amorphous Al2SiO5, Ge on Al's site
functional: hybrid DFT (HSE06)
remark: this method failed its lab check; a learned potential made the glass; HSE06 spreads holes too much in silica
standard deviation over sites of the transition level above valence band (+1/0): 0.40 eV
standard deviation over sites of the transition level above valence band (0/-1): 0.22 eV
standard deviation over sites of the transition level above valence band (+1/-1): 0.29 eV

melt-quenched amorphous silicon zirconium oxynitride (Si$_{0.81}$Zr$_{0.19}$O$_{0.528}$N$_{0.981}$)
functional: r²SCAN+rVV10
remark: a learned potential made the glass
harmonic heat capacity (100 K): 0.180 J/(g K)
harmonic heat capacity (150 K): 0.308 J/(g K)
harmonic heat capacity (200 K): 0.421 J/(g K)
harmonic heat capacity (250 K): 0.518 J/(g K)
harmonic heat capacity (300 K): 0.598 J/(g K)
harmonic heat capacity (400 K): 0.718 J/(g K)

melt-quenched amorphous Si$_{0.61}$Al$_{0.25}$B$_{0.14}$O$_{x}$
functional: DFT (r2SCAN)
remark: a learned potential made the glass
static dielectric constant: 4.418

melt-quenched amorphous Te$_{0.42}$S$_{0.39}$Ge$_{0.19}$
functional: r²SCAN+rVV10
remark: a learned potential made the glass; the alloy has partly unmixed
harmonic heat capacity (100 K): 0.203 J/(g K)
harmonic heat capacity (150 K): 0.243 J/(g K)
harmonic heat capacity (200 K): 0.266 J/(g K)
harmonic heat capacity (250 K): 0.280 J/(g K)
harmonic heat capacity (300 K): 0.289 J/(g K)
harmonic heat capacity (400 K): 0.298 J/(g K)